When N2H4/H(1 ML, fcc)/Ru(0001) (coverage 0.99 per nm², intact) is calculated with rev-vdW-DF2, the shortest bond from adsorbate N to surface Ru is 2.37 Å.